compound; symmetry; system; theory; remark; result
gamma-InSe; R3m; interstitial Mg; r2SCAN+rVV10; -; Bader charge on Mg for defect charge state q = +2 1.68 e
HF-aided aqueous reaction of water with the SiO2 model cluster SiF3-OSi(OH)3 that breaks the Si–O bond; -; 3 further explicit waters, etchant at 1 mol/L, associative path; ωB97M-V/SMD//B3LYP-D4; "this method missed its lab check; in ωB97M-V/SMD it lies below a neighboring minimum, so is no barrier from that side"; "TS2 free energy vs. free reactants (2 H transfers, 25 °C) 15.9 kJ/mol; Gibbs free energy of TS3 (H transfer) relative to the separated reactants at 25 °C 32.4 kJ/mol"
the reaction Mo((CH3)3CN)2(CH3NCH2)(N(CH3)2)* → Mo((CH3)3CN)2(N(CH3)2)* + CH3NCH2* on Mo/N-terminated β-Mo2N(001); -; -; harmonic transition-state theory on optB88-vdW//rev-vdW-DF2; "the same calculation in rev-vdW-DF2 missed its lab check on barriers; the program warned about an electronic state; no saddle, and the path may rise further"; "log10 of the forward rate coefficient in s⁻¹ at 200 °C 11.5; log10 of the forward rate coefficient in s⁻¹ at 300 °C 11.7; log10 of the forward rate coefficient in s⁻¹ at 400 °C 11.9; log₁₀(k_−1/s⁻¹), reverse step, per site with θ = 1 for each reacting adsorbate, T = 300 °C 4.7"
InGaZnO4 quenched into the amorphous state at 3 K ps⁻¹; -; O atom (neighbours Ga at 1.85 Å (which has 4 O), Ga at 1.88 Å (5 O), Zn at 1.94 Å (4 O)), defect-free, quenched sample 1; HSE06 ΔSCF on r2SCAN geometries; "not checked against measurements; a learned potential made the glass"; O 1s BE shift vs. mean O BE of the defect-free film 0.56 eV
β-Si3N4; P63/m; C on Si's site next to Ge on Si's site, charge -2, atom: N with 1 C at 1.48 Å, 1 Si at 1.72 Å and 1 Ge at 1.86 Å, 1.5 Å from the defect; PBEsol ΔSCF on r2SCAN geometries; such values missed their lab check; "N 1s XPS chemical shift vs. the equivalent site in the defect-free crystal -0.76 eV; N 1s BE shift referenced to the mean over N sites in the pristine host -0.66 eV"
amorphous In-Ga-Zn oxide (In:Ga:Zn = 1:3:2); -; O atom (bonded to 2 In, 1 Ga and 1 Zn at 1.87 to 2.24 Å), defect-free, quenched sample 2; HSE06 on r2SCAN geometries; "such values missed their lab check; a learned potential made the glass"; ¹⁷O QCC (C_Q) -2.64 MHz
CoCp(CO)2 adsorbed on bare W(110); -; coverage 0.88 per nm², intact; rev-vdW-DF2; at best metastable, as a reacted form is lower in r2SCAN+rVV10; shortest C_ads–W_surf bond distance 2.10 Å
monoclinic (P21/c) HfO2 with Si on 6.25% of the cation sites, with the dopants filling adjacent cation planes in turn, normal to the polar phase's b axis; -; stress-free, Hf30Si2O64 cell; r2SCAN+rVV10; -; "mean qB(Si) 3.29 e; mean qB(Hf) 2.72 e; mean qB(O) -1.38 e"
H elimination from adsorbed cyclo[C(CH2CH3)(SiH3)CHCHCHCH] to adsorbed cyclo[C(CH2CH3)(SiH2)CHCHCHCH] plus adsorbed H on the Si-terminated NiSi2(111) surface; -; -; rev-vdW-DF2; -; "dTS(Si-H), breaking bond 1.80 Å; imaginary frequency of the transition state (magnitude, rigid slab) 698 1/cm; Bader charge on the adsorbate in the transition state (net) -0.20 e; zero-point energy contribution to the forward activation barrier -0.07 eV"
clean Si0.5Ge0.5(001)-2×1; -; "band of the Si-Ge stretch of GeH3 bonded to Si (mixed with the motion of the slab's own bonds; one mode per cell) at the reacting site after the step GeH4(g) → GeH3* + H* (at the two atoms of one dimer (bare Si and bare Si)), 2.5 nm² cell"; rev-vdW-DF2; the product may have lower forms; wave number (harmonic) 403 1/cm
F-terminated m-HfO2(-111) (18.3 F nm⁻²); -; "surface Hf atom (bonded to 4 F and 4 O; 2.2 Å below the adsorbate-free surface's top heavy atom) beside reacted AlMe3 (split into CH3Al (on F) and C2H6 (with no bond to the surface)), coverage 0.76 per nm²"; r2SCAN on r2SCAN+rVV10 geometries; "the surface is metastable, as it has a lower form; other products may be lower; less sure, as electrons probably drifted into a level that the hole pulls down"; Bader charge on core-ionised Hf, counting the hole's positive charge 2.90 e
SiF(CH3)2(a) → Si(CH3)2(a) + F(a) on the Mo(110) facet; -; -; r2SCAN+rVV10//rev-vdW-DF2; the same calculation in rev-vdW-DF2 missed its lab check; barrier height from the adsorbed reactant to the transition state 0.55 eV
SiO adsorbed on Si-precovered Ru(0001) with 15.7 Si atoms per nm²; -; 1.02 nm² cell; r2SCAN+rVV10//rev-vdW-DF2; "the same calculation in rev-vdW-DF2 missed its lab check on clean surfaces; the layer is metastable"; "Ead (negative = bound) -3.29 eV; change in adsorbate binding energy from the clean surface (positive = weakened, negative = strengthened) 0.00 eV"
the gas-phase reaction cyclo[C(CH3)(SiCl3)CHCHCHCH] → cyclo[C(CH2)CHCHCHCH] + SiHCl3; -; -; ωB97M(2)//PBE0-D3(BJ); the same calculation in ωB97M-V missed its lab check on main-group barriers; activation enthalpy at 298 K (one step) 346.2 kJ/mol
alpha-aluminium oxide; -; Na_Al, in its lowest form at each charge; DD-r2SCAN; "the supercell may bias an open shell's anisotropy; not checked against measurements"; "dΔE_f/dε for (001) in-plane biaxial strain (positive in tension), q = -1, εF = 0 at the VBM -331 meV/%; lowest slope of formation energy vs. tensile strain among defect orientations, uniaxial stress along [100], charge -1, Fermi level at the valence band maximum -143 meV/%; max. dE_f/dε over orientations (uniaxial stress ∥ [100], tensile ε > 0, q = -1, EF = E_VBM) -90 meV/%"
wurtzite AlN doped with 50% Sc on the cation sites, with the dopants aligned in continuous columns along the c axis; -; stress-free, Al24Sc24N48 cell, single domain; r2SCAN+rVV10; "uncertain, as one strain is very soft; functionals disagree widely"; piezoelectric strain coefficient d33 82.1 pm/V